r2SCAN run on cubic Ir2CuSi (space group Fm-3m) finished: optical absorption per unit volume of a small spherical particle in water between 400 and 700 nm = 17 μm²/μm³, optical absorption per unit volume of a small spherical particle in water between 700 and 1350 nm = 6.8 μm²/μm³
r2SCAN run on tetragonal Ba2Bi2O5 (space group P4/mmm) finished: optical absorption per unit volume of a small spherical particle in water between 400 and 700 nm = 7.9 μm²/μm³, optical absorption per unit volume of a small spherical particle in water between 700 and 1350 nm = 1.8 μm²/μm³
r2SCAN run on tetragonal BaCu2Ga2 (space group I4/mmm) finished: optical absorption per unit volume of a small spherical particle in water between 400 and 700 nm = 24 μm²/μm³, optical absorption per unit volume of a small spherical particle in water between 700 and 1350 nm = 5.3 μm²/μm³
r2SCAN run on rhombohedral Ca4Pt2Ag (space group R-3m) finished: optical absorption per unit volume of a small spherical particle in water between 400 and 700 nm = 31 μm²/μm³, optical absorption per unit volume of a small spherical particle in water between 700 and 1350 nm = 7.1 μm²/μm³
r2SCAN run on tetragonal TaVPt2 (space group P4/mmm) finished: optical absorption per unit volume of a small spherical particle in water between 400 and 700 nm = 12 μm²/μm³, optical absorption per unit volume of a small spherical particle in water between 700 and 1350 nm = 4.2 μm²/μm³
r2SCAN run on La2Pd3Al4Ge (space group P-4m2) finished: optical absorption per unit volume of a small spherical particle in water between 400 and 700 nm = 22 μm²/μm³, optical absorption per unit volume of a small spherical particle in water between 700 and 1350 nm = 6.1 μm²/μm³
r2SCAN run on Mg4Pt5Sn6 (space group R3m) finished: optical absorption per unit volume of a small spherical particle in water between 400 and 700 nm = 31 μm²/μm³, optical absorption per unit volume of a small spherical particle in water between 700 and 1350 nm = 3.3 μm²/μm³
r2SCAN run on monoclinic LaIr2Al3 (space group C2/m) finished: optical absorption per unit volume of a small spherical particle in water between 400 and 700 nm = 20 μm²/μm³, optical absorption per unit volume of a small spherical particle in water between 700 and 1350 nm = 4.6 μm²/μm³
r2SCAN run on cubic ScIrBi (space group F-43m) finished: optical absorption per unit volume of a small spherical particle in water between 400 and 700 nm = 8.6 μm²/μm³, optical absorption per unit volume of a small spherical particle in water between 700 and 1350 nm = 12 μm²/μm³
r2SCAN run on tetragonal HfRh5Ga4 (space group P4/mmm) finished: optical absorption per unit volume of a small spherical particle in water between 400 and 700 nm = 15 μm²/μm³, optical absorption per unit volume of a small spherical particle in water between 700 and 1350 nm = 5.4 μm²/μm³
r2SCAN run on tetragonal TiTaPdAu (space group P4mm) finished: optical absorption per unit volume of a small spherical particle in water between 400 and 700 nm = 12 μm²/μm³, optical absorption per unit volume of a small spherical particle in water between 700 and 1350 nm = 3.9 μm²/μm³
r2SCAN run on tetragonal LaCo2B2 (space group I4/mmm) finished: optical absorption per unit volume of a small spherical particle in water between 400 and 700 nm = 18 μm²/μm³, optical absorption per unit volume of a small spherical particle in water between 700 and 1350 nm = 6.0 μm²/μm³